First-principles data

According to TPSS, a substitutional Zn impurity at the Ni site (ZnNi) (6-fold site) in Ti4Ni7Ge6 (space group Im-3m) (1 in every 14 substituted) has a DOS near EF (about ±0.4 eV) of 0.866 states/eV per atom.
According to r²SCAN, Sc substituting for Ga in wurtzite GaN (space group P63mc) (1 in 18) (remark: doubtful) has an absorption index k at 193 nm of 1.309.
At the LDA level, Sc2Co3Ga (space group P63/mmc) shows a magnetic moment of 0.3 μB per atom.
At the PBEsol level, a substitutional Pt impurity at the Ag site (PtAg) in AuAg2 (space group I4/mmm) (1 in every 18 substituted) (remark: doubtful) shows a DOS near EF (about ±0.4 eV) of 0.238 states/eV per atom.
According to PBEsol+D3, ordered NaSe0.5S0.5 (space group P63mc) has a formation enthalpy of -0.9 eV per atom.
According to HSE06, V5RuGa2 (space group P-4m2) has a DOS near EF (about ±0.4 eV) of 0.690 states/eV per atom.
At the r2SCAN+D4 level, ordered ZnS0.2Se0.4Te0.4(100) surface (space group I-4m2) (thickness t = 4.1 Å) shows an ionization energy of 5.4 eV.
At the rMS-RPBEl level, BaMgAu (space group P-62m) (remark: doubtful: it includes the strain energy of another functional's geometry) shows a formation enthalpy of -0.5 eV per atom.
At the HSE06 level, BaAg3In (space group I4mm) (remark: doubtful: it includes the strain energy of another functional's geometry) shows a formation enthalpy of -0.2 eV per atom.
At the r²SCAN level, Ba6Se3S2 (space group C2) shows an atomic volume of 38 Å^3/atom.
According to optB88-vdW, a substitutional Ca impurity at the Y site (CaY) (15-fold site) in Mn5Si3-type Y5Si3 (10% Ca doping) has a DOS near EF (about ±0.4 eV) of 0.626 states/eV per atom.
According to r²SCAN, neutral Co on the Pd site (CoPd) in CoPdO3 (space group R-3) (40-site supercell) (remark: doubtful: the cells may be in different spin or electronic states, so their differences needn't come from the stated change) has a DOS near EF (about ±0.4 eV) of 0.422 states/eV per atom and a net spin magnetic moment per cell of 9 Bohr magnetons.
According to r2SCAN+rVV10, the neutral Se vacancy (VSe) (site 1 of 5) in Sb2SnSe5 (space group P1) (relative to the pure elements, supercell of 32 atoms) has a formation enthalpy of 1.3 eV.
At the HSE06 level, FeCo5 (space group P-3m1) shows a computed bandgap of 0.0 eV.
According to PBEsol, neutral Pt on the Mg site (PtMg) in Mg2Pt6B (space group P4/mmm) (relative to the pure elements, supercell of 36 atoms) has a formation enthalpy of 3.1 eV.
At the LDA level, a substitutional Sc impurity at the W site (ScW) in 2H-tungsten ditelluride (1 in every 8 substituted) (remark: doubtful) shows a net spin magnetic moment per cell of 0.002 Bohr magnetons and a largest local spin magnetic moment μ_spin of 0.000 Bohr magnetons.
According to r²SCAN, ScAu5 (space group P-62m) has a cell length a of 5.037 Å, a c of 4.883 Å, a ρ of 15.94 g/cm3, a ⟨dNN⟩ of 2.882 Å and a minimum interatomic distance of 2.855 Å.
According to PBEsol, Sr2Ag3GaSn4 (space group P-4m2) has a computed bandgap of 0.0 eV.
According to HSE06, the (010) surface of Ge2STe (space group P21/m) (6.0 Å film) has a ⟨dNN⟩ of 2.439 Å, a film thickness (nucleus to nucleus) of 4.070 Å and a minimum interatomic distance of 2.174 Å.
At the HISS level, Fe2Al(110) surface (space group I41/amd) (thickness t = 6.3 Å) shows a magnetic moment of 2.0 μB per atom.
At the LAK level, a substitutional Pb impurity at the Sc site (PbSc) in AlB2-type scandium diboride (1 in every 8 substituted) shows a DOS near EF (about ±0.4 eV) of 0.292 states/eV per atom.
At the r²SCAN level, Ga2Te2Se (space group Cc) shows a directional harmonic mean hole mass ⟨1/mh*⟩⁻¹ of 0.361 m_e and a mixing enthalpy with respect to Cc Ga2Se3 and Cc Ga2Te3 of 1.560 meV/atom.
According to r2SCAN+D3(BJ), Hf2TaSe3Te3 (space group Cm) has a cell length a of 14.74 Å, a lattice constant b of 3.762 Å and a c of 9.302 Å.
According to r²SCAN, the (001) surface of Y2GeAs (space group Cmcm) (4.0 Å film) has an ionization energy of 3.0 eV.
At the MVS level, barium hexafluororhodate(IV) (space group R-3m) shows a largest local spin magnetic moment μ_spin of 0.669 Bohr magnetons.
At the r²SCAN level, the neutral Ru vacancy (VRu) (site 1 of 3) in Y4Ru3Rh (space group P4/mmm) (32-site supercell) shows an average nearest-neighbor outward relaxation at the defect site of -0.002 Å and a largest host-atom relaxation distance of 0.016 Å.
At the PBEsol level, the neutral Ni vacancy (VNi) in double perovskite Sc2MnNiO6 (relative to the pure elements, supercell of 40 atoms) (remark: not the ground state) shows a formation enthalpy of 1.5 eV.
According to AM05, Mg2Pd4AuBi (space group R-3m) (remark: doubtful: it includes the strain energy of another functional's geometry) has a formation enthalpy of -0.5 eV per atom.
At the MS-PBEl level, CaSb(10-10) surface (space group P63/mmc) (thickness t = 8.2 Å) shows an E_vac − EF of 2.8 eV.
At the r2SCAN+SOC level, the neutral Sr vacancy (VSr) (15-fold site) in Sr4Ca3Au2 (space group C2/m) (relative to the pure elements, supercell of 27 atoms) (remark: doubtful: it includes the strain energy of another functional's geometry) shows a formation enthalpy of 1.2 eV.
According to PBEsol, the (010) surface of In5P4Sb (space group Imm2) (10.6 Å film) has an electron affinity (EA) of 4.2 eV.
According to HSEsol, the neutral Ag vacancy (VAg) (12-fold site) in SrAg9Zn3 (space group P-1) (26-site supercell) has a DOS near EF (about ±0.4 eV) of 0.301 states/eV per atom.